DFT results

Q: What does MACE-MPA-0 (machine-learned potential) give for V2SiN2S2 (P-6m2) (-2.4% biaxial strain in the (0001) plane, other dimensions held)?
A: The lowest optical phonon frequency at Γ (imaginary shown as negative) is 54.04 cm-1.

Q: What does DFT (PBE) give for barium aluminum tantalate (Fm-3m, No. 225)?
A: The lowest optical phonon frequency at Γ (imaginary shown as negative) is 139.3 cm-1.

Task: estimate the MACE-MPA-0 (machine-learned potential) result for ZnSnPBi (Pmm2, No. 25).
Answer: lowest optical phonon frequency at Γ (imaginary shown as negative) 17.54 cm-1

Task: estimate the PET-OMat-S (machine-learned potential) result for In5N3As2 (I-4m2, No. 119).
Answer: lowest optical phonon frequency at Γ (imaginary shown as negative) 37.21 cm-1

Q: What does PET-OMat-S (machine-learned potential) give for NaNiVO4 (Cmcm, No. 63)?
A: The lowest optical phonon frequency at Γ (imaginary shown as negative) is 80.99 cm-1.

Task: estimate the PET-OMat-S (machine-learned potential) result for ZrCo6Ge4Si2 (P-6m2, No. 187).
Answer: lowest optical phonon frequency at Γ (imaginary shown as negative) -79.42 cm-1

Q: What does DFT (PBEsol) give for SnSi4 (R3m, No. 160)?
A: The lowest optical phonon frequency at Γ (imaginary shown as negative) is 44.97 cm-1.

Q: What does SevenNet-l3i5 (machine-learned potential) give for Ti3Nb3Al2C4 (P-3m1, No. 164)?
A: The lowest optical phonon frequency at Γ (imaginary shown as negative) is 50.46 cm-1.

Q: What does DFT (PBEsol) give for TaWC (P3m1, No. 156)?
A: The lowest optical phonon frequency at Γ (imaginary shown as negative) is 145.7 cm-1.

Task: estimate the PBE+D3(BJ)-ATM result for diantimony trioxide (P-3m1, No. 164).
Answer: lowest optical phonon frequency at Γ (imaginary shown as negative) -150.2 cm-1

Q: What does DFT (PBEsol) give for lanthanum oxysulphide (P-3m1, No. 164) (lattice fixed to that of Ho2O2S)?
A: The lowest optical phonon frequency at Γ (imaginary shown as negative) is 131.0 cm-1.

Task: estimate the SevenNet-0 (machine-learned potential) result for CdZn9 (Amm2, No. 38) (remark: doubtful: it relaxed to a cell whose proportions differ from the given one's by over 8%).
Answer: lowest optical phonon frequency at Γ (imaginary shown as negative) 16.53 cm-1